compound	symmetry	system	method	remark	result
anatase (TiO2)	-	yttrium dopant on a titanium site paired with a fluorine dopant on an oxygen site (Y_Ti–F_O), minimum-energy configuration at every charge state	HSE06	not checked against measurements	lowest principal value of the elastic dipole (positive if it expands the crystal) (charge 0) 18.0 eV; middle principal value of the elastic dipole (positive if it expands the crystal) (charge 0) 19.8 eV; highest principal value of the elastic dipole (positive if it expands the crystal) (charge 0) 26.6 eV
zinc-blende GaAs	F-43m	Hf on Ga's site, in its lowest form at each charge	r2SCAN	-	lowest principal value of the elastic dipole (positive if it expands the crystal) (charge 0) 3.6 eV; middle principal value of the elastic dipole (positive if it expands the crystal) (charge 0) 6.6 eV; highest principal value of the elastic dipole (positive if it expands the crystal) (charge 0) 6.6 eV
beta-Ga2O3	-	hydrogen in an interstitial position paired with a zirconium dopant on a gallium site (H_i–Zr_Ga), minimum-energy configuration at every charge state	r2SCAN	the pair may not be bound; not checked against measurements	lowest principal value of the elastic dipole (positive if it expands the crystal) (charge +2, Fermi level at the valence band top) 10.8 eV; middle principal value of the elastic dipole (positive if it expands the crystal) (charge +2, Fermi level at the valence band top) 14.5 eV; highest principal value of the elastic dipole (positive if it expands the crystal) (charge +2, Fermi level at the valence band top) 14.5 eV
MgO	-	scandium dopant on a magnesium site paired with a gallium dopant on a magnesium site (Sc_Mg–Ga_Mg), minimum-energy configuration at every charge state	r2SCAN	the pair may not be bound; not checked against measurements	lowest principal value of the elastic dipole (positive if it expands the crystal) (charge +2, Fermi level at the valence band top) 5.7 eV; middle principal value of the elastic dipole (positive if it expands the crystal) (charge +2, Fermi level at the valence band top) 6.1 eV; highest principal value of the elastic dipole (positive if it expands the crystal) (charge +2, Fermi level at the valence band top) 6.3 eV
ordered Hf0.5Zr0.5O2	#7	tungsten dopant on a hafnium site paired with a strontium dopant on a hafnium site (W_Hf–Sr_Hf), atomically ordered alloy, global-minimum geometry for each charge state q	HSE06	not checked against measurements	lowest principal value of the elastic dipole (positive if it expands the crystal) (charge 0) 8.8 eV; middle principal value of the elastic dipole (positive if it expands the crystal) (charge 0) 13.3 eV; highest principal value of the elastic dipole (positive if it expands the crystal) (charge 0) 16.1 eV
cubic Sc2O3	-	hydrogen in an interstitial position paired with a magnesium dopant on a scandium site (H_i–Mg_Sc), minimum-energy configuration at every charge state	DD-r2SCAN	not checked against measurements	lowest principal value of the elastic dipole (positive if it expands the crystal) (charge 0) -3.3 eV; middle principal value of the elastic dipole (positive if it expands the crystal) (charge 0) 0.1 eV; highest principal value of the elastic dipole (positive if it expands the crystal) (charge 0) 2.2 eV
rutile SnO2	#136	indium dopant on a tin site paired with a gallium dopant on a tin site (In_Sn–Ga_Sn), minimum-energy configuration at every charge state	DD-r2SCAN	the pair may not be bound; not checked against measurements	lowest principal value of the elastic dipole (positive if it expands the crystal) (charge -2, Fermi level at the valence band top) -0.1 eV; middle principal value of the elastic dipole (positive if it expands the crystal) (charge -2, Fermi level at the valence band top) 0.4 eV; highest principal value of the elastic dipole (positive if it expands the crystal) (charge -2, Fermi level at the valence band top) 3.5 eV
alpha-Al2O3	R-3c	Y on Al's site next to a vacancy of Al, in its lowest form at each charge	DD-r2SCAN	not checked against measurements	lowest principal value of the elastic dipole (positive if it expands the crystal) (charge -1, Fermi level at the valence band top) 16.5 eV; middle principal value of the elastic dipole (positive if it expands the crystal) (charge -1, Fermi level at the valence band top) 28.2 eV; highest principal value of the elastic dipole (positive if it expands the crystal) (charge -1, Fermi level at the valence band top) 36.1 eV
4H-SiC	#186	carbon-site vacancy paired with a gallium dopant on a silicon site (V_C–Ga_Si), minimum-energy configuration at every charge state	r2SCAN	not checked against measurements	lowest principal value of the elastic dipole (positive if it expands the crystal) (charge -1, Fermi level at the valence band top) -7.0 eV; middle principal value of the elastic dipole (positive if it expands the crystal) (charge -1, Fermi level at the valence band top) -3.2 eV; highest principal value of the elastic dipole (positive if it expands the crystal) (charge -1, Fermi level at the valence band top) 16.6 eV
GaN	-	zinc dopant on a gallium site paired with a tin dopant on a gallium site (Zn_Ga–Sn_Ga), minimum-energy configuration at every charge state	HSE06	not checked against measurements	lowest principal value of the elastic dipole (positive if it expands the crystal) (charge 0) 9.4 eV; middle principal value of the elastic dipole (positive if it expands the crystal) (charge 0) 10.2 eV; highest principal value of the elastic dipole (positive if it expands the crystal) (charge 0) 10.2 eV
bixbyite In2O3	Ia-3	C on O's site next to W on In's site, in its lowest form at each charge	DD-r2SCAN	not checked against measurements	lowest principal value of the elastic dipole (positive if it expands the crystal) (charge +1, Fermi level at the valence band top) -2.5 eV; middle principal value of the elastic dipole (positive if it expands the crystal) (charge +1, Fermi level at the valence band top) -1.7 eV; highest principal value of the elastic dipole (positive if it expands the crystal) (charge +1, Fermi level at the valence band top) 0.6 eV
Pt	Fm-3m	Zn on Pt's site next to a vacancy of Pt, in the lowest form on its migration path	RPBE	a rival form or path lies close; the same calculation in PBEsol missed its lab check	lowest principal value of the elastic dipole (positive if it expands the crystal) -12.5 eV; middle principal value of the elastic dipole (positive if it expands the crystal) -12.2 eV; highest principal value of the elastic dipole (positive if it expands the crystal) -12.2 eV